When InGaAl2O6 in Cm is calculated with PBEsol, the unit-cell edge length a is 12.32 Å, the lattice parameter b is 3.069 Å, the c-axis length is 5.894 Å, the density is 5.123 g/cm^3, the mean nearest-neighbour (NN) spacing is 1.850 Å and the average distance from In to its 6 nearest neighbors is 2.146 Å.

We ran PBE on ZrPtSi in Pnma and found that its formation energy is -1.16 eV per atom.

When PtSe in P42/m is calculated with PBEsol, the density is 11.69 g/cm^3, the mean nearest-neighbour (NN) spacing is 2.430 Å, the unit-cell edge length a is 6.709 Å, the c-axis length is 6.917 Å and the average distance from Pt to its 4 nearest neighbors is 2.440 Å.

When aluminum orthotantalate (AlTaO4) in I4_1md is calculated with HSE06@PBE, the theoretical width of the largest electronic gap close to E_F is 4.597 eV and the theoretical E_LUMO − E_HOMO is 4.597 eV.